DFT results

low-density a-InGaZnO₄ model with ρ = 4.75 g·cm⁻³, Zn atom (bonded to 4 O; 2.64 Å from the defect) at interstitial H (charge -1; as a hydroxyl; nearest metals Zn at 2.5 Å, In at 2.6 Å, Zn at 2.6 Å, In at 3.0 Å and Zn at 3.0 Å); LAK on r2SCAN geometries (remark: such values missed their lab check; a learned potential made the glass; it may ionize in a larger cell; metals trap two of the electrons, and in HSE06 such forms are almost never as stable as charge +1); C_Q(⁶⁷Zn): 26.1 MHz
amorphous In-Ga-Zn oxide (In:Ga:Zn = 4:2:3), Zn atom (bonded to 4 O at 1.89 to 2.07 Å), defect-free, quenched sample 3; r2SCAN with semicore states (remark: such values missed their lab check; a learned potential made the glass); C_Q(⁶⁷Zn): -22.8 MHz
amorphous In-Zn oxide (In:Zn = 1:1), Zn atom (bonded to 4 O; 2.49 Å from the defect) at interstitial H (charge -1; as a hydroxyl; nearest metals Zn at 2.4 Å, Zn at 2.5 Å, In at 2.5 Å, In at 2.6 Å and In at 2.7 Å); DFT (r2SCAN) (remark: such values missed their lab check; a learned potential made the glass; it may ionize in a larger cell; metals trap two of the electrons, and in HSE06 such forms are almost never as stable as charge +1; includes a lasting rearrangement of the glass); C_Q(⁶⁷Zn): 51.0 MHz; quadrupolar asymmetry parameter ηQ: 0.28
a-InGaZnO (In:Ga:Zn = 1:3:6), Zn atom (bonded to 5 O; 2.93 Å from the defect) at interstitial H (charge -1; as a hydroxyl; nearest metals Zn at 2.3 Å, Zn at 2.4 Å, Ga at 2.4 Å, Zn at 2.7 Å and Zn at 2.9 Å); DFT (r2SCAN) (remark: such values missed their lab check; a learned potential made the glass; metals trap two of the electrons, and in HSE06 such forms are almost never as stable as charge +1); C_Q(⁶⁷Zn): 22.0 MHz; quadrupolar asymmetry parameter ηQ: 0.23
a-In-Zn-O (cation ratio In:Zn = 1:3), Zn atom (bonded to 4 O; 3.28 Å from the defect) at an O vacancy (charge +2; the missing O was bonded to 2 In and 2 Zn; nearest metals In at 1.6 Å, Zn at 2.8 Å, In at 2.8 Å, Zn at 3.2 Å and Zn at 3.2 Å); HSE06 on r2SCAN geometries (remark: such values missed their lab check; a learned potential made the glass; includes a lasting rearrangement of the glass); C_Q(⁶⁷Zn): -25.7 MHz
a-InGaZnO (In:Ga:Zn = 2:1:2), Zn atom (bonded to 4 O; 4.00 Å from the defect) at an O vacancy holding one H (charge +1; as H on metal; the missing O was bonded to 1 In, 1 Ga and 1 Zn; nearest metals Ga at 1.8 Å, Zn at 1.9 Å, In at 2.2 Å, In at 3.5 Å and Ga at 3.5 Å); HSE06 on r2SCAN geometries (remark: such values missed their lab check; a learned potential made the glass); C_Q(⁶⁷Zn): 30.2 MHz
a-InGaZnO (In:Ga:Zn = 1:1:2), Zn atom (bonded to 4 O; 2.60 Å from the defect) at interstitial H (charge +1; as a hydroxyl; nearest metals Zn at 2.3 Å, Zn at 2.6 Å, Zn at 2.6 Å, In at 2.7 Å and In at 2.8 Å); LAK on r2SCAN geometries (remark: such values missed their lab check; a learned potential made the glass); C_Q(⁶⁷Zn): -25.2 MHz
a-Ga-Zn-O (cation ratio Ga:Zn = 1:2), Zn atom (bonded to 4 O; 3.70 Å from the defect) at an O vacancy (charge 0; the missing O was bonded to 2 Ga and 2 Zn; nearest metals Ga at 1.6 Å, Ga at 1.7 Å, Zn at 2.6 Å, Zn at 2.8 Å and Zn at 3.3 Å); LAK on r2SCAN geometries (remark: such values missed their lab check; a learned potential made the glass; includes a lasting rearrangement of the glass); C_Q(⁶⁷Zn): 22.8 MHz